DFT results

CH3CH2I adsorbed on Ru(0001) precovered with 1.9 (Cp) per nm², 1.59 nm² cell; rev-vdW-DF2 (remark: this method missed its lab check on clean surfaces); binding energy to the surface (negative if bound) -1.26 eV